Computed values

- theta-alumina, V_Al⁰ defect (6-fold site), in the oxygen-rich limit, using a cell of 30 atoms: r2SCAN meta-GGA (remark: doubtful: it includes the strain energy of another functional's geometry) formation energy 5.20 eV
- Ta₃Ti [Fm3̄m]: DFT (PBE) DOS near E_F (about ±0.4 eV) 1.599 states/eV per atom, mixing energy relative to Ta and Ti in the Im3̄m structure 20.54 meV/atom
- disilicon dinitride oxide (Si₂N₂O), (010) film, ca. 8 Å thick, outermost nitrogen exchanged for arsenic: r²SCAN+D3(BJ) E_vac − E_CBM 3.89 eV
- ordered NbAs₀.₅P₀.₅ [Imm2]: DFT (PBEsol) (remark: without LO-TO splitting) top zone-centre optical mode 378 cm-1